Simulation summary

Task: estimate the LAK ΔSCF on r2SCAN geometries result for the nearest metal to an H on metal at interstitial H (charge -1) in low-density amorphous InGaZnO₄ (5.53 g/cm³) (remark: not checked against measurements; a learned potential made the glass; without the cell's charged background, about 0.2 eV higher per unit of positive charge; some sites include a lasting rearrangement of the glass; most sites probably have a lower form).
Answer: ΔEB(Zn 2p) relative to the Zn average in the defect-free film (minimum of 15 Zn sites) -0.51 eV, Zn 2p core-level binding energy shift relative to the Zn average in the defect-free film (maximum over 15 sites where the atom is Zn) 0.56 eV, ΔEB(Zn 2p) averaged over the 8 sites with a first coordination shell of 3 O and 1 H, measured from the mean Zn value in the film without defects -0.16 eV and ΔEB(Zn 2p) averaged over the 6 sites with a first coordination shell of 4 O and 1 H, measured from the mean Zn value in the film without defects 0.08 eV